[RPBE] isolated Mo adatom on Cu(100) with 25% Zn in the top layer (remark: the same calculation in r2SCAN+rVV10 missed its lab check on metal adatoms; the added element's arrangement is assumed): E_ads (vs. isolated atom, negative = bound) = -2.092 eV